Computed values

We ran RPBE on r²SCAN geometries on substitutional Nb on the Ti site in amorphous TiN (unweighted average over sites) (remark: not checked against measurements; a learned potential made the glass) and found that its substitution energy relative to bulk Nb and bulk Ti is 0.99 eV.